DFT-r2SCAN gives MgCu6Ga6 (space group Immm) a shear modulus of 44 GPa and an elastic modulus of 118 GPa.
r2SCAN+rVV10 predicts that a Rb4Pd2PoSe2S(201) slab (space group Pmma) has a surface energy σ of 0.35 J/m2.
DFT-HSE06 gives PtGeO4 (space group P2/m) a calculated min. direct gap of 1.43 eV.
r2SCAN+rVV10 gives aluminum monoselenide (AlSe) (space group P6_3/mmc) a shear modulus of 18 GPa and an elastic modulus of 46 GPa.